Computed values

| Crystal | Symmetry | Functional | Resistivity rise at 300 K [% per K] | Resistivity at 77 K [μΩ cm] | Resistivity of 8nm wire along best of three axes at 300 K [μΩ cm] | Current weighted mean free path at 300 K [nm] | Drude lifetime at 300 K [fs] | Electronic thermal conductivity by Wiedemann Franz at 300 K [W/(m K)] |
|---|---|---|---|---|---|---|---|---|
| Ru7Sc4Ge6 | Im-3m | r2SCAN | 0.36 | 14 | 120 | 3.1 | 10 | 7.7 |